Simulation summary

TASK predicts that an O vacancy near the interface of SiO$_{2}$ on the polar faces of 4H-SiC (interface 2, 4H-SiC (000$\bar{1}$) (C face)/amorphous SiO$_{2}$, d = 3.8 Å into the SiO$_{2}$, site bonded to 2 Si atoms) (remark: one site in one model; a metastable level in HSE06; the same calculation in HSE06 missed its lab check) has a (+2/+1) charge transition level above the VBM of 4H-SiC of 1.53 eV and a (+1/0) charge transition level above the VBM of 4H-SiC of 0.06 eV.